Computed values

BLiRu [Fdd2] by r2SCAN → compression modulus 134 GPa
monoclinic B3Ni4 by r2SCAN → compression modulus 234 GPa
AcGeZn [P-6m2] by r2SCAN+rVV10 → compression modulus 72 GPa
rhodonite (CaMn4O15Si5) by r2SCAN+U → compression modulus 108 GPa
Lu2MgS4 [Fd-3m] by PBE → compression modulus 65 GPa
Eu2MoN4Nb [P2/m] by PBE → compression modulus 202 GPa
BeFe2O12Te4 [Cc] by r2SCAN+U → compression modulus 35 GPa
GdS2Tl [R-3m] by r2SCAN+rVV10 → compression modulus 51 GPa
Al2Ni3Zn [P-3m1] by PBE → compression modulus 155 GPa
Cu2SnTi2 [P4/mbm] by r2SCAN → compression modulus 133 GPa
Ge2Ni2Y [I4/mmm] by r2SCAN → compression modulus 130 GPa
B6GdMn2 [Immm] by r2SCAN → compression modulus 203 GPa
Co2HfSi2 [I4/mmm] by PBE → compression modulus 191 GPa
B4EuNi2Ru2 [P4_2mc] by PBE → compression modulus 208 GPa
B4CaOs4 [P4_2/n], spin-paired calculation by PBE → compression modulus 242 GPa
LaCuPb [P63/mmc] by r2SCAN → compression modulus 66 GPa
Si4Th3 [Immm] by r2SCAN → compression modulus 106 GPa
CaF6NaY [P3] by r2SCAN → compression modulus 89 GPa
Ir2ScSn2 [P-3m1] by r2SCAN → compression modulus 151 GPa
C2NbTa [R-3m] by PBE → compression modulus 313 GPa
samarium orthoaluminate [R-3c] by PBE → compression modulus 187 GPa [experiment: SmAlO3 (perovskite, Pnma): bulk modulus 198 GPa (isotropic aggregate)]
Cr3Ni [Pm-3m], spin-paired calculation by r2SCAN → compression modulus 265 GPa
B4Co6HfY [P6/mmm], spin-paired calculation by r2SCAN → compression modulus 244 GPa
Ga2Hf3NiSc3 [P-62m] by PBE → compression modulus 88 GPa